[r2SCAN] Zr2NiPdSn2 (space group Pm, monoclinic): volume = 20 Å³ per atom
[r2SCAN] MnRh4Al3 (space group I4/mmm): volume = 13 Å³ per atom